## monoclinic hafnium(IV) oxide (P21/c), vacancy-Al pair (Vac_O–Al_Hf), 4-coordinate O site, mean O–Hf bond length 2.20 Å, spin-only moments 0 μB (charge -1) and 1 μB (charge -2)
hybrid DFT (HSE06) results
remark: the pair isn't bound at some charges; such barriers missed their lab check, and real ones can be far lower
classical capture barrier from the configuration-coordinate curves (electron capture at charge -1): 0.14 eV